[DFT-r2SCAN] MgZn2O3 (space group P-3m1, trigonal), neutral vacancy on the O sublattice (site 3 of 4), calculated in a cell of 48 atoms: mean outward relaxation of the nearest neighbours around the defect = -0.069 angstrom, largest atomic shift in the host crystal = 0.072 angstrom
[DFT-r2SCAN] Zr6C5O (space group C2/m), (010) surface, 4.9 Å film: work function = 3.39 eV
[DFT-HSE06] CaMgV4O10 (space group Amm2, orthorhombic): total magnetic moment per atom = 0.25 μB/atom
[DFT-PBEsol] tetragonal YLF, neutral vacancy on the Y sublattice, 24-atom supercell, referenced to the pure elements (remark: doubtful: the cell, or its vacuum, may be too small for this result): E_f = 19.70 eV